[r²SCAN+rVV10] trigonal I6Li2Pa [No. 163]: calculated least direct gap = 1.16 eV, calculated band gap with spin-orbit coupling = 0.95 eV